Calculated properties

Task: estimate the r2SCAN+rVV10 result for simple cubic Bi in Pm-3m.
Answer: magnetic moment per atom 0.00 Bohr magnetons per atom

Task: estimate the r2SCAN meta-GGA result for BaSr2 in R-3m.
Answer: magnetic moment per atom 0.01 Bohr magnetons per atom

Q: What does r2SCAN meta-GGA give for TiTa2Nb in Fm-3m?
A: The magnetic moment per atom is 0.31 Bohr magnetons per atom.

Task: estimate the r2SCAN meta-GGA result for InRhPuO6 in P-31c.
Answer: magnetic moment per atom 0.00 Bohr magnetons per atom

Q: What does r2SCAN meta-GGA give for CaFeNb2N4 in Cmcm?
A: The magnetic moment per atom is 0.00 Bohr magnetons per atom.

Task: estimate the r2SCAN meta-GGA result for BiIn2RuO8 in Cmmm.
Answer: magnetic moment per atom 0.00 Bohr magnetons per atom

Q: What does r2SCAN meta-GGA give for Bi3MnS6 in P2_1/m?
A: The magnetic moment per atom is 0.00 Bohr magnetons per atom.

Q: What does r2SCAN meta-GGA give for SrPdVO5 in P-1?
A: The magnetic moment per atom is 0.00 Bohr magnetons per atom.